Computed values

ωB97M-V//r2SCAN+rVV10 predicts that the reaction In* + ZrCl4(g) → [1 Zr in In's place, with 1 Cl adsorbed]* + InCl3(g) at a top In atom (originally bonded to 5 O) on (111)-oriented bixbyite In2O3 with a clean surface (simulation cell with a 1.78 nm² cross-section parallel to the surface) (remark: not checked against measurements) has a reaction energy of the conversion of -2.39 eV.
rev-vdW-DF2//r2SCAN+rVV10 predicts that the reaction Mg* + SiF4(g) → [1 Si in Mg's place, with 2 F adsorbed]* + MgF2(g) at a top Mg atom (originally bonded to 5 O) on MgO (100) surface, no adsorbates (simulation cell with a 1.41 nm² cross-section parallel to the surface) (remark: not checked against measurements) has a reaction energy of the conversion of 2.17 eV.